DFT results

When acetylacetone (enol) adsorbed on bare α-Al2O3(0001) (coverage 0.73 per nm², intact) is calculated with r2SCAN+rVV10 (remark: at best metastable, as a reacted form is lower in r2SCAN+rVV10), the deformation energy of the surface is 0.73 eV, the deformation energy of the adsorbate is 0.31 eV, the interaction energy of the deformed adsorbate and surface is -3.15 eV and the nonlocal dispersion term of the adsorption energy is -0.47 eV.
When a cyclopentadienyl (Cp) adlayer on Rh(211) (slab cell with a surface area of 1.78 nm²) is calculated with optB88-vdW//rev-vdW-DF2 (remark: not checked against measurements), the mean formation energy per adsorbate (0.6 per nm², against CH4(g) and H2(g)) is 3.58 eV, the mean formation energy per adsorbate (1.1 per nm², against CH4(g) and H2(g)) is 3.60 eV, the mean formation energy per adsorbate (1.7 per nm², against CH4(g) and H2(g)) is 3.67 eV, the mean formation energy per adsorbate (2.2 per nm², against CH4(g) and H2(g)) is 3.71 eV, the mean formation energy per adsorbate (2.8 per nm², against CH4(g) and H2(g)) is 4.00 eV and the mean formation energy per adsorbate (3.4 per nm², against CH4(g) and H2(g)) is 4.15 eV.
We ran transition-state theory on optB88-vdW//r2SCAN+rVV10 on the reaction HfCp2Cl2 → Hf(C5H5)2Cl* + Cl* (HfCp2Cl2 = dichlorobis(cyclopentadienyl)hafnium) on OH-terminated amorphous TiO2 (4.1 OH nm⁻²) (surface cell area 1.46 nm², p = 10 Pa) (remark: r2SCAN+rVV10 missed its lab check on sticking probabilities; one patch of a glass that a learned potential made) and found that its log10 of the rate constant of the reaction from the adsorbed state in s⁻¹ (250 °C) is 11.6.
When wurtzite-structure Al0.67Sc0.33N with 16.7% of its cation sites occupied by B ((0001) thin film under -2% biaxial strain, one quasirandom Al24Sc16B8N48 supercell) is calculated with r2SCAN+rVV10, the mean Born effective charge of N (perpendicular to c) is -2.81 e and the mean Born effective charge of N (along c) is -2.85 e.